Calculated properties

Compound; Case; Functional; Remark; Quadrupole coupling C_Q of ¹⁷O [MHz]; Field-gradient asymmetry η
InGaZnO₄ quenched into the amorphous state at 3 K ps⁻¹; "O atom (bonded to 2 In, 1 Ga and 1 Zn; 3.19 Å from the defect) at interstitial H (charge -1; as a hydroxyl; nearest metals In at 2.3 Å, Ga at 2.5 Å, In at 2.5 Å, Ga at 2.8 Å and Zn at 3.0 Å)"; r²SCAN; "such values missed their lab check; a learned potential made the glass; metals trap two of the electrons, and in HSE06 such forms are almost never as stable as charge +1"; -2.02; 0.82